- Pt(111) (clean surface), ordered monolayer of the sulfonic acid C10H5F17O3S (R-SO3H → RSO3* + ½ H2, R = 1H,1H,2H,2H-perfluorodecyl), surface density 3 molecules per nm², 1 in each cell: optB88-vdW on rev-vdW-DF2 geometries (remark: not checked against measurements; noisy by about 0.05 eV) WF of the uncoated surface 5.99 eV
- surface-hydroxylated α-Al2O3(0001) with bridge-bonded OH at an areal density of 15.3 nm⁻², band of the rock of CH3 bonded to N (mixed with the bend of OH bonded to two Al; the 2nd highest in wavenumber of 3 such; 2 modes per cell) at the reacting site before the step O-H* + O-SiMe2(NMe2)* → (O)2SiMe2* + HNMe2 (earlier: SiMe2(NMe2)2 binds at O-H and loses NMe2 as HNMe2), cell area 1.4 nm²: r²SCAN+rVV10 participation of the named motion in the band 55 %
- Si0.5Ge0.5(100) with OH bonded to each dimer's Si and H bonded to its Ge, alternating from side to side along the dimer row, band of the Si-O stretch of OH bonded to Si (mixed with the bend of OH bonded to Si; motion of the slab's own bonds; the lower in wavenumber of 2 such; 3 modes per cell) at the reacting site before the step O-H* + HfCl4 → O-HfCl3* + HCl, cell area 1.2 nm²: PBEsol (remark: one random arrangement of the alloy) intensity-weighted ⟨ν̃_harm⟩ 782 cm⁻¹
- Se vacancy near the interface of h-BN on single-layer WSe2, 1.6 Å into the 2D WSe2 monolayer from interface 2, 3 W nearest neighbours: HSE06+D3(BJ) (remark: one site in one model; one charge is only metastable; includes a wider rearrangement of the stack; not converged with the cell's size; this method missed its lab check; includes rebonding) configuration coordinate displacement ΔQ for the -1/-2 transition 28.5 amu^½ Å
- Ge on Ga's site with added H near the interface of Al2O3 on GaN(0001), at a depth of 3.5 Å in GaN, measured from interface 1 between its Ga face (0001) and Al2O3: r2SCAN (remark: one site in one model; the passivant doesn't stay bonded at the defect; its depth differs with its charge; the same calculation in HSE06 missed its lab check) E(+2/0) − EV, with EV of GaN 2.33 eV
- reaction CH3CH2OH* + F* → CH3CH2O* + HF* on Rh(111) precovered with 9.9 F per nm², surface cell area 1.01 nm²: harmonic transition-state theory on optB88-vdW//rev-vdW-DF2 (remark: the same calculation in rev-vdW-DF2 missed its lab check on clean surfaces' barriers) log10 of the site-normalized forward rate constant in s⁻¹ at unit coverages, 200 °C 6.1, log10 of the site-normalized forward rate constant in s⁻¹ at unit coverages, 300 °C 7.3, log10 of the site-normalized forward rate constant in s⁻¹ at unit coverages, 400 °C 8.1
- interstitially incorporated Re in amorphous Ir45Ta55, starting positions at the largest voids, after relaxation, mean over sites: r2SCAN (remark: a learned potential made the glass) Bader charge of Re at rest -0.63 e, Bader volume of Re at its equilibrium site 18.0 Å³, local magnetic moment of Re in the relaxed position 0 μB, equilibrium distance between Re and the closest atom 2.54 Å
- hexagonal lanthanum sesquioxide in P-3m1, Y replacing La next to N replacing O (Y(La)–N(O)), charge 0, spin 1/2, on the O site with 6 La at a mean 2.73 Å, about Cs symmetry, nucleus: La with 6 O at 2.36 to 2.76 Å and 1 N at 2.77 Å, 2.77 Å from the atom with the most spin, mean of 2 alike: HSE06 (remark: the isotropic part lacks core polarization) isotropic hyperfine constant a_iso of ¹³⁹La 11.2 MHz, ¹³⁹La dipolar hyperfine term A_dip (A∥ = A_iso + 2A_dip) 11.2 MHz
- the gas-phase dissociation BMe2(CH2Ph)⁺ → BMe2 + CH2Ph⁺: ωB97M-V//ωB97X-D3(BJ) (remark: not checked against measurements) dissociation energy (T = 0 K) 2.92 eV
- Ir(acac)3* → Ir(acac)2* + acac* step on iridium (111) bearing 3.7 adsorbed CH3 per nm², 1.61 nm² cell, acac: acetylacetonate: r²SCAN+rVV10//rev-vdW-DF2 (remark: the same calculation in rev-vdW-DF2 missed its lab check on clean surfaces' barriers; DFT didn't follow the whole path) activation energy from the adsorbed reactant 1.46 eV
- wurtzite zinc monoxide in P6_3mc, Li replacing Zn next to Ag replacing Zn (Li(Zn)–Ag(Zn)), charge 0, spin 1, about Cs symmetry, nucleus: O with 2 Zn at 1.98 Å, 1 Li at 2.05 Å and 1 Ag at 2.10 Å, 2.1 Å from the atom with the most spin: HSE06 ¹⁷O principal hyperfine coupling constant (smallest in magnitude) 10.4 MHz, oxygen-17 hyperfine interaction tensor eigenvalue with the middle absolute value 17.1 MHz, ¹⁷O HFC principal value Aii (greatest in magnitude) -97.6 MHz, A_iso^core(¹⁷O) 35.0 MHz
- gas-phase oxidative addition WCp2 + Cl2 → WCp2Cl2: transition-state theory with Eckart tunneling on r²SCAN-D4//ωB97X-D3(BJ) (remark: the same calculation in ωB97M-V missed its lab check on rates; needs a change of spin, so may be far slower; overstated, as the saddle lies below the reactants; may be far slower at low pressure; strong spin-orbit coupling is left out) log10 k (k in cm³ molecule⁻¹ s⁻¹, 100 °C, triplet path, high-pressure limit) -10.6, log10 k (k in cm³ molecule⁻¹ s⁻¹, 200 °C, triplet path, high-pressure limit) -11.0, log10 k (k in cm³ molecule⁻¹ s⁻¹, 300 °C, triplet path, high-pressure limit) -11.2, log10 k (k in cm³ molecule⁻¹ s⁻¹, 400 °C, triplet path, high-pressure limit) -11.4
- 4H-carborundum, N at an interstitial site next to As replacing Si (N(i)–As(Si)), ground-state structure at each charge state q: HSE06 (remark: the pair may not be bound; not checked against measurements) variation in defect formation energy with Fermi level at the top of the valence band, charge state +2, isotropic volume change of -1.5% 281 meV, variation in defect formation energy with Fermi level at the top of the valence band, charge state +2, isotropic volume change of +1.5% -270 meV, change in defect formation energy at -2% biaxial strain in the (001) plane for charge state +2, with the Fermi level at the VBM 822 meV, change in defect formation energy at +2% biaxial strain in the (001) plane for charge state +2, with the Fermi level at the VBM -540 meV, change in defect formation energy at -1% strain under uniaxial stress along [100] for charge state +2, most favorable orientation, Fermi level at the VBM 178 meV, change in defect formation energy at +1% strain under uniaxial stress along [100] for charge state +2, most favorable orientation, Fermi level at the VBM -140 meV
- alpha-quartz silicon(IV) oxide, Zr replacing Si next to N replacing O (Zr(Si)–N(O)), charge +2, spin 1/2, about C1 symmetry, nucleus: O with 2 Si at 1.58 to 1.61 Å, 3.45 Å from the atom with the most spin: HSE06 ¹⁷O principal hyperfine coupling constant (smallest in magnitude) 0.59 MHz, oxygen-17 hyperfine interaction tensor eigenvalue with the middle absolute value 0.66 MHz, ¹⁷O HFC principal value Aii (greatest in magnitude) -6.93 MHz, A_iso^core(¹⁷O) 1.87 MHz
- adsorbate-free Ru (0001) facet, Ti atom (bonded to 4 F, and to Ru of the surface) of intact adsorbed TiF4, at a coverage of 0.99/nm²: RPBE ΔSCF on r²SCAN+rVV10 geometries (remark: its lab check passed, but had no case like this; its calibration, in a metal, may not carry over; less sure for a transition metal in a compound) Ti 2p3/2 core-level binding energy (CLBE, Fermi-level reference, aligned to one measured peak) 455.71 eV
- bare TiN(100) surface, C atom (in C2H6N; bonded to 3 H and N; one of 2 alike) of the adsorbed product of the step Zr(NMe2)4 → Zr(NMe2)3* + NMe2*, at a coverage of 0.86/nm²: r²SCAN on r²SCAN+rVV10 geometries (remark: the program warned about the relaxation's electronic state; the product may have lower forms; the hole is probably overscreened in this small cell) final-state Bader charge of C, including the core-hole charge -0.75 e, core-hole-induced increase in the adsorbate's Bader electron count (overestimates CT) 0.60
- an S vacancy with added N near the interface of amorphous Al2O3 on monolayer MoS2, 1.5 Å into the monolayer MoS2 from interface 1: HISS (remark: one site in one model; shallow levels aren't counted) stable charge state with the Fermi level at the VBM of monolayer MoS2 1 e, net charge of the most stable defect state when the Fermi level is aligned with the CBM of the MoS2 monolayer -1 e
- hafnium zirconate in P-1, Ba replacing Zr (Ba(Zr)), alloy with ordered site occupancies: HSE06 most positive stable charge 4 e, lowest stable charge state -2 e
- molybdenite (moly disulfide) in P6_3/mmc, Ta replacing Mo next to N replacing S (Ta(Mo)–N(S)), 2H polytype, at the measured lattice, charge 0, atom: Ta with 1 N at 2.02 Å and 5 S at 2.45 to 2.49 Å, part of the defect: HSE06 ΔSCF on r²SCAN geometries (remark: such values missed their lab check, which had only other elements; the frozen core may make Ta's shifts 10 to 20% too large) Ta 4f core-level shift with respect to Ta_Mo in the -1 charge state 0.48 eV
- CH3 adsorbed on Si-terminated MnP-type RhSi(011) (axes b < a < c) precovered with 8.8 CH3 per nm², surface cell area 1.58 nm²: optB88-vdW//rev-vdW-DF2 (remark: the same calculation in rev-vdW-DF2 missed its lab check on clean surfaces; the layer rearranges into a lower form than its reference; the search may have missed a lower arrangement of the layer) Ead (negative = bound) -1.34 eV, change in adsorption energy relative to the clean surface (positive = weaker binding) 1.29 eV
- MgO in Fm-3m, N on O's site next to Na on Mg's site, charge +1, spin 1/2, about Cs symmetry, nucleus: O with 6 Mg at 2.09 to 2.15 Å, 2.71 Å from the atom with the most spin, mean of 2 alike: HSE06 (remark: this charge is never the stable one) ¹⁷O principal hyperfine coupling constant (smallest in magnitude) 0.33 MHz, oxygen-17 hyperfine interaction tensor eigenvalue with the middle absolute value 0.44 MHz, ¹⁷O HFC principal value Aii (greatest in magnitude) -13.2 MHz, A_iso^core(¹⁷O) 3.53 MHz
- monoclinic ZrO2 in P21/c, Mo on Zr's site, charge +1, spin 1/2, about C1 symmetry, nucleus: O with 1 Mo at 1.93 Å and 2 Zr at 2.15 to 2.24 Å, 1.93 Å from the atom with the most spin: DD-PBE0 on HSE06 geometries ¹⁷O isotropic hyperfine coupling constant 0.38 MHz, ¹⁷O dipolar hyperfine coupling T (A∥ = a_iso + 2T) -6.53 MHz, eQV_zz/h at the ¹⁷O nucleus -3.05 MHz, ∫(ρ↑ − ρ↓) dV over the atom's Voronoi cell 0.031 electrons
- splitting of SiBr2CH3* into co-products CH3* and SiBr2* on the (110) face of tungsten: harmonic transition-state theory on RPBE//rev-vdW-DF2 (remark: the barrier may be far too high, as the path may not begin at the reactant's lowest pose; only an estimate, as no saddle converged; a reactant or product has no intact minimum; further bonds break past the saddle) log10 of the forward rate constant in s⁻¹ at 200 °C -6.3, log10 of the forward rate constant in s⁻¹ at 300 °C -2.9, log10 of the forward rate constant in s⁻¹ at 400 °C -0.5
- Ni segregated to the Σ17 (530)[001] symmetrical tilt grain boundary in body-centered cubic Mo, taking the place of molybdenum atoms, 1.15 solute atoms per square nanometre: PBEsol + Landauer transport (remark: the same calculation in r2SCAN missed its lab check on pure metals' clean boundaries; may not be converged) ΔγGB (specific resistance change from the clean GB) -0.061 fΩ m², Sharvin-corrected specific resistance 0.750 fΩ m², average electron reflection coefficient 48.1 %, areal Landauer conductance 0.6412 ×10¹⁵ S/m²
- diamond cubic Si in Fd-3m, Au on Si's site next to interstitial Si, net spin 1 μB at charge 0 and 0 μB at charge -1, in a metastable form at charge 0: HISS (remark: it has rearranged away from the named sites; one charge is never the lowest (negative U)) configuration coordinate displacement ΔQ for the 0/-1 transition 16.62 amu^½ Å, largest shift in atomic position between the relaxed 0 and -1 charge states 1.13 Å
- silylation intermediate (PtCl2(CO)2 + SiHCl3 → Pt(SiCl3)Cl(CO)2 + HCl, gas phase), singlet spin state, its reacting bonds limited to the old platinum–chlorine and the new platinum–silicon: PW6B95-D3(BJ)//ωB97X-D3(BJ) (remark: not checked against measurements) relative enthalpy at 298 K (vs. separated reactants) 41.5 kJ/mol
- Sb4 cluster adsorbed on clean GaAs(110), lowest-lying isomer found, unreacted with the support: r²SCAN+rVV10 (remark: this method missed its lab check) island binding energy per atom with respect to well-separated adatoms (> 0 if bound) 0.90 eV, detachment energy of one atom to an isolated adatom 1.74 eV, mean adsorption energy per atom relative to free atoms (positive = exothermic) 2.81 eV, energy to split into supported clusters of 2 and 2 atoms 1.89 eV
- short-circuited CoSi2(111)/Ga0.67Sc0.33N(0001)/CoSi2(111) capacitor with a wurtzite film and Si-terminated electrodes, 8 cation planes, ordered alloy with zigzag chains of the minority cation, fluorite-type CoSi2 strained to the film, abrupt single-domain model: PBEsol on r²SCAN+rVV10 geometries (remark: the same calculation in HSE06 missed its lab check) electron SBH at the interface on the tail side of the polarization vector 0.66 eV, n-type SBH (polarization into the interface) 1.22 eV, hole barrier Φh at the interface with negative bound polarization charge 2.39 eV, hole Schottky barrier height with polarization pointing toward the interface 1.83 eV
- argutite (germanium(IV) oxide), N replacing O (N(O)), μ_tot(q = +5) = 0 μB, μ_tot(q = +4) = 1 μB, q = +5 in a metastable atomic configuration: DD-r²SCAN (remark: it has rearranged away from the named sites; the same atoms are lower as another defect; an unsure charge correction; from an extrapolated curve; such barriers missed their lab check, and real ones can be far lower) classical activation energy for electron capture at charge +5, from the CC diagram 1.31 eV
- H/Al0.25Ga0.75N(0001), with the reaction site excluded from the H coverage, reaction Mg(C5H5)2(g) + NH2* → NH(MgC5H5)* + C5H6(g) (exchange with a surface group; the two bonds swap partners) at a surface Ga atom, three out of four top-layer atoms carry H, as does an Ga next to the site, 1.04 nm² simulation cell: RPBE//r²SCAN+rVV10 (remark: not checked against measurements; a higher saddle may lie on the way; one random arrangement of the alloy; the saddle covers only a later part of the step; the saddle covers only part of the step; the surface rearranged as it relaxed) Eb,rev referenced to the adsorbed products 1.05 eV
- interfacial N dangling bond backed by three Ga, with F added, in Si3N4 on the polar faces of GaN, at a depth of 1.1 Å in GaN, measured from interface 2 between its N face (000-1) and Si3N4: r2SCAN (remark: one site in one model; the site was built around H, so may be tight; a lower structure may be missing; the passivant doesn't stay bonded at the defect; the defect moves or rebonds away from this site; not checked against measurements) ΔE(passivation) with F2 molecules as the source or sink of atoms, for εF at midgap in GaN (negative values exothermic) -1.53 eV, ΔE_pass for HF → 1/2 H2 passivation (exothermic < 0), EF at midgap of GaN 1.29 eV
- amorphous InGaZnO_x (In/Ga/Zn molar ratio 2/1/2), Zn atom (bonded to 4 O and 1 H; to 4 O without the defect; 2.05 Å from the defect) at interstitial H (charge -1; as H on metal; nearest metals Zn at 1.7 Å, Ga at 2.0 Å, Zn at 2.0 Å, Ga at 3.1 Å and Zn at 3.2 Å): HSE06 on r²SCAN geometries (remark: such values missed their lab check; a learned potential made the glass; usually not the lowest form at this charge) electric quadrupole interaction constant C_Q(⁶⁷Zn) 19.3 MHz